compound	case	method	remark	energy of the transition state less that on the clean surface, both relative to the gas [eV]
reaction Al(CH3)2Cl* → Al(CH3)2* + Cl* on Al-terminated θ-CuAl2(001) precovered with 1.1 iPr-amd per nm²	1.83 nm² cell, iPr-amd: N,N'-diisopropylacetamidinate	rev-vdW-DF2	this method missed its lab check on clean surfaces' barriers; the clean surface's cell may differ in width	-0.20